Crystal, Space group, Case, Theory, Remark, Result
AlIn5Ga2Te4Se4, Pm, -, PET-MAD-S 1.6+D3(BJ) (machine-learned potential), -, volume per atom 30.3 Å³ per atom
Sc2ZrCoCu2Al3, Amm2, "(010) surface, 17.0 Å thick layer", GGA-PBEsol, -, work function φ 3.42 eV
BaCuAg2In, I4mm, -, GGA-PBEsol, -, N(E) within ~0.4 eV of E_F 0.497 states/eV per atom
Sn3Ge3STe5, P1, "neutral S antisite on the Sn site (next to 2 S and 4 Te), supercell size: 24 atoms, reference: pure elements", HSE06 hybrid DFT, doubtful: it includes the strain energy of another functional's geometry, formation energy E_f 1.33 eV
TaNb2WS8, Imm2, "neutral W antisite on the Nb site, supercell size: 24 atoms, reference: pure elements", r2SCAN+D3(BJ), -, formation energy E_f 0.82 eV
Co2Pd2Ni5, C2/m, -, GGA-PBEsol, -, longitudinal sound velocity v_l (polycrystalline) 5.914 km s⁻¹; polycrystalline shear wave velocity 3.126 km s⁻¹; Debye temperature (elastic) 461.9 K
Ca2Ni2Zn, Immm, -, PET-OMat-S (machine-learned potential), without LO-TO splitting, highest-frequency Γ mode without LO–TO splitting 229 cm-1
TbB12, Fm-3m, "(001) surface, 7.4 Å thick layer", PET-OMat-S (machine-learned potential), -, surface energy σ 3.34 J/m2
Cs3Bi2Cl9, P321, -, PET-OMAD-S+D3(BJ) (machine-learned potential), doubtful, volume per atom 31.0 Å³ per atom
Ga4BP5, R3m, -, PET-OMat-S (machine-learned potential), -, E_form -0.27 eV per atom
La2Sb, Pnma, "(001) surface, 5.2 Å thick layer", GGA-PBEsol, -, N(E) within ~0.2 eV of E_F 1.551 states/eV per atom
Ca4PdAg, P4/mcc, "Zn-on-Pd substitution, 1 out of 4", r2SCAN meta-GGA, -, energy of substitution 1.10 eV
Pb4SnSe2Te3, Imm2, "(100) surface, 8.9 Å thick layer", optB88-vdW, doubtful: it includes the strain energy of another functional's geometry, surface energy σ 0.33 J/m2
InSnTe, R-3m, "sheet, 2 layers", rev-vdW-DF2, -, work function φ 4.95 eV
HfAt4, P-1, "neutral At vacancy (2-fold site), 30-atom host supercell", HISS, -, calculated energy separation between the highest filled and lowest empty states 1.307 eV; total spin moment per cell 1 Bohr magnetons; maximum site-projected spin moment 0.323 Bohr magnetons
Hf3ZrTaS6Se4, Cm, -, r2SCAN+D3(BJ), -, ρ 6.368 g cm⁻³; average nearest-neighbour interatomic distance 2.542 angstrom; a-axis lattice constant 31.40 angstrom; lattice constant b 3.618 angstrom; c-axis length 6.041 angstrom; conventional unit cell angle β 90.47 deg
UAgCu4, F-43m, -, HSE06 hybrid DFT, "not the ground state; doubtful: the cells may be in different spin or electronic states, so their differences needn't come from the stated change", N(E) within ~0.4 eV of E_F 0.770 states/eV per atom; near-E_F spin polarization 52.36 %
GeRhTe3, R-3, "sheet, 2 layers", HSE06+D3, -, energy of cleavage 0.28 J/m2
Ge4SiC, I-4m2, -, GGA-PBEsol, -, N(E) within ~0.4 eV of E_F 0.121 states/eV per atom
InAl4As3Sb2, Cm, -, BLYP+D3, doubtful: it includes the strain energy of another functional's geometry, E_form -0.54 eV per atom
Ba3Pd3Ga2SiGe6, Fmm2, -, r2SCAN meta-GGA, -, volume per atom 21.6 Å³ per atom
WMo2Cr, P4/mmm, -, HSE06 hybrid DFT, -, N(E) within ~0.4 eV of E_F 0.420 states/eV per atom
Hg2AsCl2, C2/m, "neutral As vacancy (site 2 of 2), 40-atom host supercell", r2SCAN meta-GGA, -, mean outward relaxation of the nearest neighbours around the defect -0.327 angstrom; largest atomic shift in the host crystal 1.016 angstrom
Sc2PdSi2, P4/mbm, "(100) surface, 9.5 Å film", DFT-LDA, -, N(E) within ~0.2 eV of E_F 0.689 states/eV per atom
HfRhSi, Pnma, "(001) surface, 11.1 Å thick layer", GGA-PBEsol, -, N(E) within ~0.2 eV of E_F 0.776 states/eV per atom
SrCa2N2, P-3m1, -, r2SCAN+rVV10, -, E_form -0.88 eV per atom
Pd2InAl, P4/mmm, "(110) surface, 17.3 Å thick layer", r2SCAN meta-GGA, -, average nearest-neighbour interatomic distance 2.640 angstrom; geometric slab thickness excluding atomic radii 15.65 angstrom; closest atom–atom distance 2.514 angstrom
CdZn3S4, R3m, "(11-20) surface, 3.9 Å thick layer", r2SCAN meta-GGA, -, CBM depth below vacuum 3.29 eV
Ni4Cu3Zn, I4/mmm, "(100) surface, 7.9 Å thick layer", HSE06 hybrid DFT, "doubtful: the cells may be in different spin or electronic states, so their differences needn't come from the stated change", work function φ 4.76 eV
BaCa2P2, P-3m1, "(10-11) surface, 14.5 Å thick layer", vdW-DF2, -, CBM depth below vacuum 2.25 eV
Zr2MoGe2, P4/mbm, "Hf-on-Zr substitution, 1 out of 12", optB88-vdW, doubtful: it includes the strain energy of another functional's geometry, energy of substitution 0.20 eV
Mg2ZrRh, C2/m, "neutral Zr vacancy, 32-atom cell, from the pure elements", PET-OMAD-S (machine-learned potential), -, formation energy E_f 1.96 eV